Relaxed structures from a DFT study of Al substituting for Mo at the coincidence interface of tetragonal MoSi2(110) with N-terminated WC-type TaN(0001)

They can include metastable forms and reference structures, such as a clean host or a free molecule. Learned potentials proposed many of the starting structures, and made any amorphous part.

A slab (AlMo25N36Si52Ta27), relaxed in r2SCAN with the first 30 atoms held:
141
Lattice="9.0347 0 0 4.4959 7.8367 0 0 0 36.56" pbc="T T F"
Ta 1.524 0.861 13.285
Ta 4.496 0.863 13.322
Ta 2.999 3.505 13.303
Ta 4.472 6.081 13.3
Ta 7.511 6.122 13.287
Ta 10.539 6.083 13.31
Ta 7.519 0.87 13.385
Ta 6.007 3.479 13.376
Ta 9.02 3.482 13.363
N 9.16 1.657 14.522
N 10.509 4.342 14.503
N 4.483 4.357 14.505
N 7.504 4.51 14.52
N 12.018 6.946 14.511
N 2.969 1.717 14.634
N 5.902 1.678 14.597
N 5.995 6.963 14.581
N 8.972 6.95 14.637
Si 9.589 1.343 16.235
Si 7.448 5.036 16.233
Si 5.285 6.551 16.226
Mo 7.471 7.817 16.174
Si 5.327 1.342 16.294
Si 2.987 2.552 16.283
Si 9.707 6.548 16.286
Mo 5.165 3.935 16.488
Mo 9.79 3.927 16.455
Mo 11.992 7.749 16.491
Si 11.974 5.192 16.64
Si 7.537 2.621 16.73
Al 4.499 6.097 5.285
N 4.512 4.535 6.415
N 5.855 6.882 6.41
N 12.185 6.885 6.415
N 3.015 1.746 6.459
N 6.022 1.746 6.477
N 9.046 1.678 6.495
N 7.469 4.403 6.494
N 10.596 4.395 6.486
N 9.022 6.974 6.46
Ta 1.524 0.888 7.482
Ta 4.513 0.872 7.457
Ta 7.509 0.899 7.51
Ta 2.995 3.463 7.485
Ta 6.028 3.457 7.509
Ta 9.012 3.478 7.501
Ta 7.535 6.108 7.483
Ta 10.501 6.102 7.487
Ta 4.5 6.097 7.766
N 2.986 1.751 9.071
N 6.033 1.752 9.093
N 9.014 1.757 9.092
N 4.506 4.325 9.066
N 7.521 4.336 9.091
N 10.51 4.346 9.078
N 9.011 6.946 9.072
N 6.022 6.979 9.064
N 12.001 6.984 9.068
Ta 1.5 0.877 10.443
Ta 4.512 0.871 10.447
Ta 2.994 3.48 10.442
Ta 7.513 6.093 10.443
Ta 10.515 6.094 10.445
Ta 7.522 0.878 10.471
Ta 6.015 3.479 10.468
Ta 9.019 3.482 10.462
Ta 4.497 6.096 10.491
N 6.013 1.74 11.898
N 9.031 1.74 11.879
N 3.006 1.754 11.855
N 4.501 4.347 11.86
N 7.514 4.359 11.878
N 10.526 4.354 11.854
N 5.998 6.965 11.853
N 9.024 6.963 11.857
N 12.017 6.968 11.864
Si 6.377 7.182 18.544
Si 4.074 0.616 18.607
Mo 1.848 1.938 18.632
Mo 8.608 5.863 18.633
Si 8.632 0.598 18.666
Mo 6.339 1.928 18.708
Si 4.109 3.24 18.666
Si 10.847 4.539 18.711
Si 6.326 4.577 18.666
Mo 4.102 5.864 18.713
Si 10.862 7.176 18.667
Si 8.643 3.263 18.769
Si 5.233 1.286 20.944
Si 9.771 1.287 20.916
Si 2.956 2.578 20.906
Si 7.465 2.581 20.948
Mo 5.228 3.894 20.942
Mo 9.745 3.9 20.94
Si 7.49 5.22 20.92
Si 12.021 5.218 20.929
Si 5.214 6.507 20.929
Si 9.714 6.503 20.91
Mo 7.473 7.816 20.914
Mo 11.986 7.821 20.937
Si 4.091 0.627 23.184
Si 8.611 0.628 23.179
Mo 1.841 1.945 23.186
Mo 6.36 1.937 23.2
Si 8.621 3.249 23.192
Si 4.11 3.252 23.194
Si 6.343 4.542 23.212
Si 10.866 4.544 23.204
Mo 8.611 5.848 23.192
Mo 4.093 5.862 23.191
Si 6.359 7.167 23.186
Si 10.874 7.17 23.19
Si 9.749 1.283 25.425
Si 9.713 6.506 25.435
Mo 7.478 7.806 25.421
Si 5.232 1.301 25.481
Si 2.973 2.583 25.469
Si 7.468 2.597 25.474
Mo 5.217 3.916 25.459
Mo 9.737 3.907 25.472
Si 3.001 5.225 25.468
Si 7.482 5.201 25.492
Si 5.218 6.512 25.464
Mo 11.988 7.818 25.451
Mo 1.857 1.869 27.602
Mo 6.387 1.949 27.65
Si 10.929 4.456 27.575
Si 10.737 7.258 27.631
Si 4.047 0.597 27.739
Si 8.67 0.617 27.713
Si 6.327 4.57 27.748
Mo 4.065 5.869 27.708
Mo 8.648 5.852 27.698
Si 6.396 7.133 27.675
Si 8.616 3.149 27.779
Si 4.173 3.124 27.905
Si 7.13 0.393 29.586
Si 2.192 3.22 29.634
Mo 11 5.789 29.587
Si 8.942 4.428 29.78
Si 4.219 4.471 29.912

A slab (AlMo25N36Si52Ta27), relaxed in r2SCAN with the first 30 atoms held:
141
Lattice="9.0347 0 0 4.4959 7.8367 0 0 0 36.56" pbc="T T F"
Ta 1.524 0.861 13.285
Ta 4.496 0.863 13.322
Ta 2.999 3.505 13.303
Ta 4.472 6.081 13.3
Ta 7.511 6.122 13.287
Ta 10.539 6.083 13.31
Ta 7.519 0.87 13.385
Ta 6.007 3.479 13.376
Ta 9.02 3.482 13.363
N 9.16 1.657 14.522
N 10.509 4.342 14.503
N 4.483 4.357 14.505
N 7.504 4.51 14.52
N 12.018 6.946 14.511
N 2.969 1.717 14.634
N 5.902 1.678 14.597
N 5.995 6.963 14.581
N 8.972 6.95 14.637
Si 9.589 1.343 16.235
Si 7.448 5.036 16.233
Si 5.285 6.551 16.226
Mo 7.471 7.817 16.174
Si 5.327 1.342 16.294
Si 2.987 2.552 16.283
Si 9.707 6.548 16.286
Mo 5.165 3.935 16.488
Mo 9.79 3.927 16.455
Mo 11.992 7.749 16.491
Si 11.974 5.192 16.64
Si 7.537 2.621 16.73
N 6.027 1.749 6.52
N 9.043 1.748 6.514
N 3.018 1.75 6.503
N 4.517 4.361 6.507
N 7.527 4.364 6.513
N 10.538 4.361 6.506
N 6.013 6.973 6.498
N 9.027 6.974 6.504
N 12.038 6.976 6.509
Ta 1.507 0.871 7.495
Ta 4.515 0.873 7.505
Ta 7.528 0.877 7.516
Ta 3.004 3.484 7.493
Ta 6.018 3.485 7.514
Ta 9.023 3.484 7.51
Ta 4.505 6.1 7.492
Ta 7.513 6.101 7.496
Ta 10.524 6.1 7.495
N 3.004 1.74 9.08
N 6.017 1.742 9.1
N 9.018 1.742 9.092
N 4.506 4.349 9.082
N 7.51 4.347 9.091
N 10.519 4.351 9.08
N 5.998 6.965 9.075
N 9.011 6.968 9.081
N 12.021 6.973 9.084
Ta 1.5 0.871 10.449
Ta 2.999 3.482 10.449
Ta 4.496 6.095 10.448
Ta 7.509 6.096 10.45
Ta 4.512 0.871 10.463
Ta 7.522 0.872 10.477
Ta 6.011 3.482 10.474
Ta 9.019 3.482 10.466
Ta 10.52 6.096 10.451
N 5.99 6.96 11.848
N 6.012 1.74 11.904
N 9.031 1.742 11.881
N 3.007 1.754 11.862
N 4.5 4.353 11.855
N 7.516 4.359 11.88
N 10.523 4.353 11.855
N 9.025 6.963 11.864
N 12.022 6.964 11.859
Si 6.376 7.183 18.545
Si 4.074 0.616 18.609
Mo 1.847 1.938 18.629
Mo 8.608 5.864 18.629
Si 8.632 0.599 18.668
Mo 6.338 1.928 18.705
Si 4.107 3.24 18.667
Si 10.847 4.539 18.712
Si 6.327 4.578 18.666
Mo 4.102 5.865 18.71
Si 10.862 7.177 18.669
Si 8.642 3.263 18.771
Si 5.233 1.287 20.946
Si 9.768 1.288 20.921
Si 2.953 2.579 20.908
Mo 5.227 3.894 20.935
Mo 9.744 3.9 20.937
Si 7.489 5.221 20.92
Si 12.018 5.218 20.932
Si 5.214 6.509 20.928
Si 9.715 6.505 20.91
Mo 7.472 7.817 20.91
Mo 11.986 7.822 20.933
Si 7.466 2.581 20.951
Si 4.091 0.627 23.185
Si 8.612 0.628 23.196
Mo 1.837 1.947 23.189
Mo 6.363 1.932 23.192
Si 8.623 3.248 23.198
Si 4.106 3.251 23.185
Si 6.341 4.544 23.204
Si 10.863 4.545 23.21
Mo 4.089 5.865 23.179
Mo 8.612 5.85 23.184
Si 6.355 7.17 23.183
Si 10.876 7.171 23.2
Mo 5.224 3.904 25.413
Si 2.992 5.213 25.45
Si 9.714 6.51 25.446
Mo 7.473 7.816 25.413
Si 5.229 1.312 25.47
Si 9.754 1.291 25.465
Si 2.976 2.586 25.478
Si 7.479 2.596 25.477
Mo 9.736 3.909 25.482
Si 7.484 5.207 25.463
Si 5.219 6.512 25.459
Mo 11.986 7.819 25.472
Mo 1.862 1.896 27.641
Mo 6.377 1.943 27.644
Si 10.973 4.498 27.613
Mo 4.112 5.812 27.647
Si 4.059 0.637 27.695
Si 6.349 4.537 27.653
Mo 8.593 5.89 27.672
Si 6.376 7.149 27.699
Si 10.733 7.251 27.665
Si 8.664 0.586 27.789
Si 8.605 3.169 27.844
Si 4.194 3.208 27.946
Si 6.902 0.555 29.692
Si 10.735 3.262 29.693
Mo 10.78 5.85 29.655
Si 8.667 4.543 29.811
Si 3.868 4.515 30.032
Al 4.321 6.936 30.05
